ScTi5N4 (space group C2/m), (11-2) face, top layer ScTi5N4, then ScTi5N4 by r2SCAN => Δz of surface Sc (positive away from the slab center) 0.03 Å
Ag2SnTeS2 (space group Cmc2_1), (110) face, top layer AgSnTeS, then Ag by r2SCAN+rVV10 => Δz of surface Sn (positive away from the slab center) -0.56 Å, Δz of surface Te (positive away from the slab center) 0.50 Å, Δz of surface Ag (positive away from the slab center) -0.73 Å, Δz of surface S (positive away from the slab center) -0.08 Å
Hg2ZnTe3 (space group Cc), (010) face, top layer Te, then HgZnTe by r2SCAN+rVV10 => Δz of surface Te (positive away from the slab center) 0.20 Å
MgHfZn4 (space group P6/mmm), (10-12) face, top layer Zn, then Zn and MgHf by r2SCAN => Δz of surface Zn (positive away from the slab center) -0.29 Å
hcp elemental cadmium, (10-10) face, top layer Cd, then Cd by r2SCAN => Δz of surface Cd (positive away from the slab center) 0.02 Å
CsCl-type SmTl, (100) face, top layer a half layer of Sm, then Tl by r2SCAN => Δz of surface Sm (positive away from the slab center) -0.35 Å
kermesite (Sb2OS2) (space group P-1), (1-10) surface, ending in S over half a plane of Sb, SbO and S by r2SCAN+rVV10 => Δz of surface S (positive away from the slab center) -0.04 Å
pentafluorophosphorane (space group I4/m), (110) face, top layer F, then F and PF by r2SCAN+rVV10 => Δz of surface F (positive away from the slab center) 0.01 Å
La2Y3Pd2 (space group C2/m), (001) surface, ending in Y over Pd by r2SCAN => Δz of surface Y (positive away from the slab center) -0.28 Å
BaAu2S2 (space group I41/amd), (101) surface, ending in half a plane of Au over BaS by r2SCAN+rVV10 => Δz of surface Au (positive away from the slab center) -1.40 Å
lanthanum fluoride molybdate (space group C2/m), (110) face, top layer F, then O by r2SCAN => Δz of surface F (positive away from the slab center) 0.32 Å
B6As (space group R-3m), (01-12) surface, ending in 3 B over As by r2SCAN => Δz of surface B (positive away from the slab center) -0.18 Å
ilmenite-type ZnTiO3 (space group R-3), (10-17) surface, ending in O over Zn, O and Ti2O2 by r2SCAN => Δz of surface O (positive away from the slab center) -0.11 Å
dysprosium sesquioxide (space group Ia-3), (201) face, top layer O, then Dy, DyO2, 2 O and O by r2SCAN => Δz of surface O (positive away from the slab center) -0.08 Å
CuBSeS (space group Cc), (010) face, top layer Se, then Cu by r2SCAN => Δz of surface Se (positive away from the slab center) 0.38 Å
CuTaS3 (space group Pnma), (001) surface, ending in 2 S over Ta by r2SCAN => Δz of surface S (positive away from the slab center) 0.05 Å
PrCrB4 (space group Pbam), (110) face, top layer PrB, then B by r2SCAN => Δz of surface B (positive away from the slab center) -0.15 Å, Δz of surface Pr (positive away from the slab center) 0.09 Å
B2 zirconium cobalt, (100) face, top layer a half layer of Zr, then Co by r2SCAN => Δz of surface Zr (positive away from the slab center) -0.28 Å
BaPtAuAl5 (space group Imm2), (100) face, top layer BaPtAuAl5, then BaPtAuAl5 by r2SCAN => Δz of surface Ba (positive away from the slab center) 0.23 Å, Δz of surface Pt (positive away from the slab center) -0.15 Å, Δz of surface Au (positive away from the slab center) -0.07 Å
T1-pentamolybdenum trisilicide, (110) face, top layer a half layer of Si, then 2 Mo by r2SCAN => Δz of surface Si (positive away from the slab center) -0.07 Å
Fe(TeO3)F (space group P2_1/c), (011) face, top layer F, then F and TeO by r2SCAN+U => Δz of surface F (positive away from the slab center) 0.15 Å
molybdenum, (100) face, top layer a half layer of Mo, then Mo by r2SCAN => Δz of surface Mo (positive away from the slab center) -0.28 Å
Sr4In2N (space group I4_1/amd), (103) face, top layer 2 Sr, then In by r2SCAN => Δz of surface Sr (positive away from the slab center) -0.10 Å
C54 titanium disilicide (space group Fddd), (001) face, top layer TiSi2, then TiSi2 by r2SCAN => Δz of surface Ti (positive away from the slab center) 0.00 Å, Δz of surface Si (positive away from the slab center) -0.01 Å
TbAgAs2 (space group Pnma), (001) face, top layer TbAgAs, then As by r2SCAN => Δz of surface Tb (positive away from the slab center) -0.49 Å, Δz of surface As (positive away from the slab center) 0.11 Å, Δz of surface Ag (positive away from the slab center) -0.11 Å
TaVO5 (space group P2_1/c), (10-1) face, top layer O, then O, O, V, V, O and TaO3 by r2SCAN => Δz of surface O (positive away from the slab center) 0.12 Å
CaAs2O6 (space group P-31m), (10-10) surface, ending in half a plane of CaO2 over As by r2SCAN => Δz of surface O (positive away from the slab center) 0.00 Å, Δz of surface Ca (positive away from the slab center) -0.13 Å
AlIrO4 (space group Cmmm), (110) face, top layer a half layer of Al, then O by r2SCAN => Δz of surface Al (positive away from the slab center) -1.07 Å
indium monoantimonide-IV (space group Cmcm), (010) face, top layer In2Sb2, then InSb by r2SCAN+rVV10 => Δz of surface In (positive away from the slab center) -0.34 Å, Δz of surface Sb (positive away from the slab center) 0.10 Å
KMnO4 (space group Pnma), (210) surface, ending in O over O and KMnO2 by r2SCAN => Δz of surface O (positive away from the slab center) 0.25 Å
Ba2GeS4 (space group Pnma), (001) surface, ending in Ba over 2 S by r2SCAN+rVV10 => Δz of surface Ba (positive away from the slab center) -0.20 Å
CaPdPt2O6 (space group Cmmm), (001) surface, ending in half a plane of Pt2O2 over CaPdO4 by r2SCAN => Δz of surface Pt (positive away from the slab center) -0.34 Å, Δz of surface O (positive away from the slab center) 0.71 Å